{"compound": "Zr4Mo4Al3Ga", "space_group": "Amm2", "system": "+1.2% biaxial strain in the (001) plane", "method": "PET-OMat-S (machine-learned potential)", "remark": "without LO-TO splitting", "highest Γ-point phonon frequency [cm-1]": 348}
{"compound": "D022 VPt₃", "system": "biaxial ε_∥ = +3%, (100) plane", "method": "DFT (r2SCAN)", "remark": "without LO-TO splitting", "highest Γ-point phonon frequency [cm-1]": 179}
{"compound": "Ba-Pt-Zn compound BaPtZn", "space_group": "#194", "system": "ε_[112̄0] = +2%, uniaxial", "method": "hybrid DFT (HSE06)", "remark": "without LO-TO splitting", "highest Γ-point phonon frequency [cm-1]": 159}
{"compound": "Rb₂ThPbSeS₃", "space_group": "#6", "method": "DFT (r2SCAN)", "remark": "without LO-TO splitting", "highest Γ-point phonon frequency [cm-1]": 273}
{"compound": "Mg-Ag-Al compound MgAg₂Al₂", "space_group": "#12", "system": "at 3 GPa", "method": "DFT (r2SCAN)", "remark": "without LO-TO splitting", "highest Γ-point phonon frequency [cm-1]": 357}
{"compound": "K₃H₂F", "space_group": "#71", "system": "at 4.5 GPa", "method": "r2SCAN+D3(BJ)", "remark": "without LO-TO splitting", "highest Γ-point phonon frequency [cm-1]": 860}
{"compound": "CNH₆F", "space_group": "#160", "method": "vdW-DF3-opt1", "remark": "without LO-TO splitting", "highest Γ-point phonon frequency [cm-1]": 3057}
{"compound": "hafnium carbide Hf₂C", "space_group": "#162", "method": "DFT (PBEsol)", "remark": "without LO-TO splitting", "highest Γ-point phonon frequency [cm-1]": 577}
{"compound": "half-Heusler TaFeSb", "system": "biaxial ε_∥ = +2.4%, (111) plane", "method": "DFT (PBEsol)", "remark": "without LO-TO splitting", "highest Γ-point phonon frequency [cm-1]": 281}
{"compound": "magnesium scandium gallium oxide MgScGaO₄", "space_group": "#74", "method": "DFT (r2SCAN)", "remark": "without LO-TO splitting", "highest Γ-point phonon frequency [cm-1]": 711}
{"compound": "AlB₃PAs₃", "space_group": "#6", "method": "hybrid DFT (HSE06)", "remark": "without LO-TO splitting", "highest Γ-point phonon frequency [cm-1]": 698}
{"compound": "CuCd2InSe4", "space_group": "Cm", "method": "DFT (PBEsol)", "remark": "without LO-TO splitting", "highest Γ-point phonon frequency [cm-1]": 202}
{"compound": "Cu2HgSnSe2Te2", "space_group": "Fmm2", "method": "PET-OMAD-S (machine-learned potential)", "remark": "without LO-TO splitting", "highest Γ-point phonon frequency [cm-1]": 203}
{"compound": "Nb-Zn-Ga compound NbZn₂Ga", "space_group": "#123", "method": "SevenNet-l3i5 (machine-learned potential)", "remark": "without LO-TO splitting", "highest Γ-point phonon frequency [cm-1]": 234}
{"compound": "In5P4Sb", "space_group": "Imm2", "system": "-3.6% biaxial strain in the (100) plane, other dimensions held", "method": "DFT (r2SCAN)", "remark": "without LO-TO splitting", "highest Γ-point phonon frequency [cm-1]": 365}
{"compound": "monoclinic aluminium niobate", "system": "ε_[010] = +3%, uniaxial", "method": "DFT (r2SCAN)", "remark": "without LO-TO splitting", "highest Γ-point phonon frequency [cm-1]": 934}
{"compound": "BaNi2P2", "space_group": "I4/mmm", "system": "at 4.5 GPa", "method": "optPBE-vdW", "remark": "without LO-TO splitting", "highest Γ-point phonon frequency [cm-1]": 334}
{"compound": "tin zinc oxide Sn₂ZnO₃", "space_group": "#11", "method": "SevenNet-l3i5 (machine-learned potential)", "remark": "without LO-TO splitting", "highest Γ-point phonon frequency [cm-1]": 486}
{"compound": "Co-Ni-Ag compound CoNi₃Ag₂", "space_group": "#10", "system": "constrained to the CoNi₃Cu₂ lattice", "method": "EAM (force field)", "remark": "without LO-TO splitting", "highest Γ-point phonon frequency [cm-1]": 353}
{"compound": "ordered CdS₀.₂₅Se₀.₇₅", "space_group": "#31", "system": "at 4.5 GPa", "method": "DFT (PBEsol)", "remark": "without LO-TO splitting", "highest Γ-point phonon frequency [cm-1]": 300}
{"compound": "SnGe4", "space_group": "Imma", "system": "+2.4% biaxial strain in the (100) plane, other dimensions held", "method": "DFT (r2SCAN)", "remark": "without LO-TO splitting", "highest Γ-point phonon frequency [cm-1]": 263}
{"compound": "Zr₂Ti₂CoIrSi₄", "space_group": "#21", "method": "DFT (r2SCAN)", "remark": "without LO-TO splitting", "highest Γ-point phonon frequency [cm-1]": 521}
{"compound": "LaNi3Cu2", "space_group": "Cmmm", "method": "DFT (PBEsol)", "remark": "without LO-TO splitting", "highest Γ-point phonon frequency [cm-1]": 291}
{"compound": "ordered Mg₀.₅Zn₀.₅Se₀.₂₅Te₀.₇₅", "space_group": "#8", "method": "DFT (PBEsol)", "remark": "without LO-TO splitting", "highest Γ-point phonon frequency [cm-1]": 291}